DFT results

Y$_{2}$MnFeSi$_{2}$ (P$\bar{4}$m2, #115)
functional: r2SCAN
average partial charge on yttrium by Bader partitioning: 1.53 e
average partial charge on manganese by Bader partitioning: 0.28 e
average partial charge on iron by Bader partitioning: -0.10 e
average partial charge on silicon by Bader partitioning: -1.62 e

ScPdZn$_{2}$ (Cmcm, #63)
functional: r2SCAN
average partial charge on scandium by Bader partitioning: 1.59 e
average partial charge on palladium by Bader partitioning: -1.22 e
average partial charge on zinc by Bader partitioning: -0.19 e

AgNiSe$_{2}$ (R$\bar{3}$m, #166)
functional: r2SCAN
average partial charge on silver by Bader partitioning: 0.41 e
average partial charge on nickel by Bader partitioning: 0.61 e
average partial charge on selenium by Bader partitioning: -0.51 e

Ni$_{6}$SbSe$_{2}$ (I4mm, #107)
functional: r2SCAN
average partial charge on nickel by Bader partitioning: 0.09 e
average partial charge on antimony by Bader partitioning: 0.30 e
average partial charge on selenium by Bader partitioning: -0.43 e

CoOF3 (C2/m)
functional: r²SCAN+U+rVV10
average partial charge on cobalt by Bader partitioning: 1.94 e
average partial charge on oxygen by Bader partitioning: 0.01 e
average partial charge on fluorine by Bader partitioning: -0.65 e

CsHg2InBr8 (P-1)
functional: r²SCAN+rVV10
average partial charge on cesium by Bader partitioning: 0.87 e
average partial charge on mercury by Bader partitioning: 0.72 e
average partial charge on indium by Bader partitioning: 1.50 e
average partial charge on bromine by Bader partitioning: -0.48 e

Ba$_{2}$UTiTe$_{7}$ (Pnma, #62)
functional: r²SCAN+rVV10
average partial charge on barium by Bader partitioning: 1.42 e
average partial charge on uranium by Bader partitioning: 1.71 e
average partial charge on titanium by Bader partitioning: 1.41 e
average partial charge on tellurium by Bader partitioning: -0.85 e

InCrZrS$_{3}$ (Cmcm, #63)
functional: r2SCAN
average partial charge on indium by Bader partitioning: 0.55 e
average partial charge on chromium by Bader partitioning: 0.96 e
average partial charge on zirconium by Bader partitioning: 2.10 e
average partial charge on sulfur by Bader partitioning: -1.20 e

Ba2Co2P2N (C2/m)
functional: r2SCAN
average partial charge on barium by Bader partitioning: 1.29 e
average partial charge on cobalt by Bader partitioning: 0.41 e
average partial charge on phosphorus by Bader partitioning: -1.04 e
average partial charge on nitrogen by Bader partitioning: -1.32 e

Ti3PtN (Cmcm)
functional: r2SCAN
average partial charge on titanium by Bader partitioning: 1.40 e
average partial charge on platinum by Bader partitioning: -2.26 e
average partial charge on nitrogen by Bader partitioning: -1.92 e

IrO2 (Pa-3)
functional: r2SCAN
average partial charge on iridium by Bader partitioning: 1.82 e
average partial charge on oxygen by Bader partitioning: -0.91 e

Ni$_{6}$Pt$_{2}$Ge (C2/m, #12)
functional: r2SCAN
average partial charge on nickel by Bader partitioning: 0.11 e
average partial charge on platinum by Bader partitioning: -0.43 e
average partial charge on germanium by Bader partitioning: 0.18 e

Ni2PdPt6 (C2/m)
functional: r2SCAN
average partial charge on nickel by Bader partitioning: 0.54 e
average partial charge on palladium by Bader partitioning: 0.01 e
average partial charge on platinum by Bader partitioning: -0.18 e

Zn$_{2}$In$_{2}$O$_{5}$ (R3m, #160)
functional: r2SCAN
average partial charge on zinc by Bader partitioning: 1.29 e
average partial charge on indium by Bader partitioning: 1.94 e
average partial charge on oxygen by Bader partitioning: -1.29 e

WMoSn (I4/mmm, #139)
functional: r2SCAN
average partial charge on tungsten by Bader partitioning: 0.06 e
average partial charge on molybdenum by Bader partitioning: 0.01 e
average partial charge on tin by Bader partitioning: -0.07 e

C16H11N5O7 (P-1)
functional: r²SCAN+rVV10
average partial charge on carbon by Bader partitioning: 0.25 e
average partial charge on hydrogen by Bader partitioning: 0.17 e
average partial charge on oxygen by Bader partitioning: -0.60 e
average partial charge on nitrogen by Bader partitioning: -0.33 e